{"compound": "LaY0.75Pd0.25O3", "space_group": "Pnma, #62", "system": "random alloy", "method": "r²SCAN", "volume [Å³ per atom]": 14.7}
{"compound": "schafarzikite-type MgSb2O4", "method": "r²SCAN", "volume [Å³ per atom]": 15.4}
{"compound": "Hg0.943Sr0.057Se", "space_group": "F-43m", "system": "random alloy", "method": "r²SCAN+rVV10", "remark": "The cell didn't keep the structure that is given, since its atoms moved up to 1.9 Å from their sites, so its values are those of a distorted form", "volume [Å³ per atom]": 28.6}
{"compound": "Zn0.5Mg0.5TiO3", "space_group": "R-3, #148", "system": "random alloy", "method": "r²SCAN", "volume [Å³ per atom]": 10.3}